Simulation summary

HSE06 ΔSCF on r2SCAN+rVV10 geometries gives a C atom (bonded to O and Mo; one of 5 alike) of intact adsorbed Mo(CO)6 on clean β-Ga$_2$O$_3$(010) surface (surface coverage 0.73 nm⁻²) (remark: not checked against measurements; the surface is metastable, as it has a lower form; less sure, as electrons probably drifted into a level that the hole pulls down) a core-level C 1s binding-energy shift relative to C bonded to O and Mo in gaseous hexacarbonylmolybdenum of 0.10 eV.
r2SCAN gives the nitrogen–aluminum complex (NO–AlY) in cubic O$_3$Y$_2$ (charge +3, C1 symmetry, local vibrational mode: the highest of 6) (remark: its lab check passed, but had no case like this) a Δω$_{harm}$ (¹⁴N → ¹⁵N at the defect N) of -19.2 1/cm.
r2SCAN on HSE06 geometries gives a rhenium substitutional on gallium (ReGa) in monoclinic GaInO$_4$Zn in P2/m, no. 10 (Ga and Zn ordered in rows, charge +2, spin 1, about Cs symmetry, nucleus: O with 1 Re at 1.86 Å, 1 Ga at 1.99 Å and 1 Zn at 2.11 Å, 1.86 Å from the atom with the most spin, mean of 2 alike) a quadrupolar coupling constant χ of oxygen-17 of 6.14 MHz and a spin-up minus spin-down electron count in the atom's Voronoi cell of 0.111 electrons.
r2SCAN+rVV10 gives an interfacial Ge dangling bond (Si₂Ge back-bonds) at SiO$_2$ on unstrained Si$_{0.75}$Ge$_{0.25}$(001) (0.9 Å into the Si0.75Ge0.25 from interface 1, total charge 0, reaction: Ge• + H2 → Ge-H + H) (remark: one path at one site in one model; an end point may not be fully relaxed; the same calculation in HSE06 missed its lab check) a reaction energy from isolated reactants to isolated products of 1.33 eV.
r2SCAN predicts that an O atom (bonded to 2 In and 2 Ga; 3.12 Å from the defect) at an O vacancy holding one H (charge -1; as H on metal; the missing O was bonded to 1 In, 1 Ga and 2 Zn; nearest metals Zn at 1.9 Å, Zn at 2.0 Å, Ga at 2.2 Å, In at 2.2 Å and Ga at 3.4 Å) in amorphous In-Ga-Zn oxide (In:Ga:Zn = 1:4:1) (remark: not checked against measurements; a learned potential made the glass; metals trap two of the electrons, and in HSE06 such forms are almost never as stable as charge +1; includes a lasting rearrangement of the glass; without the cell's charged background, about 0.2 eV higher per unit of positive charge; with the core hole its sign may differ) has an O 1s binding energy shift in the initial-state approximation, relative to the O mean in the pristine film of 0.43 eV and an initial-state oxygen 1s core-electron binding energy minus that of the same atom without the defect of 0.03 eV.
PBEsol predicts that interstitial Co in rutile GeO2 in P42/mnm (in the lowest form on its migration path) (remark: a rival form or path lies close; not checked against measurements) has a lowest principal value of the force dipole tensor at defect charge q = +3, Fermi level at the top of the valence band (positive when it dilates the crystal) of 10.3 eV, a middle principal elastic dipole moment at charge +3, Fermi level at VBM (sign convention: positive expands the crystal) of 13.7 eV and an elastic dipole tensor, max. principal value (q = +3, E$_F$ at VBM, > 0 for expansion) of 32.4 eV.
r2SCAN on HSE06 geometries gives F on O's site next to Mg on Al's site in θ-Al2O3 in C2/m (charge +1, spin 1/2, on the O site with 3 Al at a mean 1.83 Å and the Al site with 6 O at a mean 1.93 Å, about C1 symmetry, nucleus: Mg with 5 O at 1.93 to 2.10 Å and 1 F at 2.13 Å, part of the defect, 2.1 Å from the atom with the most spin) (remark: HSE06, which gave the structure, may spread the hole too far; the isotropic part lacks core polarization) an isotropic hyperfine constant a(²⁵Mg) of 1.80 MHz and a ²⁵Mg axial hyperfine parameter b (A∥ = a + 2b) of -0.16 MHz.
PBEsol on HSE06 geometries gives the silicon–silicon complex (SiHf–SiHf) in ferroelectric orthorhombic HfO$_2$ (charge -1, spin 1/2, about C1 symmetry, nucleus: O with 1 Si at 1.67 Å and 2 Hf at 2.05 to 2.24 Å, 1.67 Å from the atom with the most spin) (remark: this charge is never the stable one; the electron may be partly the host's own) an isotropic hyperfine interaction with the oxygen-17 nucleus of -42.9 MHz, an electron–nuclear dipolar coupling constant T for ¹⁷O (A∥ = A$_{iso}$ + 2T) of -7.03 MHz and a spin-up minus spin-down electron count in the atom's Voronoi cell of 0.046 electrons.